Calculated properties

With r2SCAN, we obtain for rhombohedral Pd2ZrAl in No. 166 an occupation n_4d per Pd atom of 9.2, an occupied Pd 4d band center relative to the Fermi level of -3.81 eV, an occupation n_4d per Zr atom of 2.9, an occupied Zr 4d band center relative to the Fermi level of -2.87 eV, an occupation n_3p per Al atom of 2.4 and an occupied Al 3p band center relative to the Fermi level of -3.11 eV.

Calculations on monoclinic Zr2CuZn2 in No. 12 with r2SCAN yield an occupation n_4d per Zr atom of 3.4, an occupied Zr 4d band center relative to the Fermi level of -1.54 eV, an occupation n_3d per Cu atom of 9.7, an occupied Cu 3d band center relative to the Fermi level of -3.23 eV, an occupation n_3d per Zn atom of 9.9 and an occupied Zn 3d band center relative to the Fermi level of -7.23 eV.

With r2SCAN+rVV10, we obtain for triclinic C7H14F3O3STe2 in No. 2 an occupation n_2p per F atom of 5.1 and an occupied F 2p band center relative to the valence band maximum of -7.01 eV.

Calculations on tetragonal SrPd2SnAs in No. 129 with r2SCAN yield an occupation n_4s per As atom of 1.7, an occupied As 4s band center relative to the Fermi level of -11.09 eV, an occupation n_4p per As atom of 3.8 and an occupied As 4p band center relative to the Fermi level of -3.34 eV.